Simulation summary

We ran PBEsol on rescaled r²SCAN geometries on a suspended (001)-oriented film, 1.14 nm in thickness, of TaP in I41md, no. 109 (8 atomic layers, unlike faces with the top one Ta-terminated, with 9 N atoms/nm² adsorbed in an ordered layer on the top face, 300 K, current along the more conductive in-plane <100> axis) (remark: not checked against measurements; for the clean film: functionals differ widely on its moments) and found that its ratio to the clean film's ballistic conductance (along the same crystal direction) is 0.601.
When a suspended (101)-oriented film, 1.12 nm in thickness, of CuAl2 in I4/mcm, no. 140 (18 atomic layers, both faces Al-terminated and cut 0.34 Å above the next Cu layer, with 4.3 F atoms/nm² adsorbed in an ordered layer on the top face, 300 K, current along [1-1-1]) is calculated with RPBE on rescaled r²SCAN geometries (remark: not checked against measurements; for the clean film: partly reconstructed from the ideal cut), the ratio to the clean film's ballistic conductance (along the same crystal direction) is 0.834.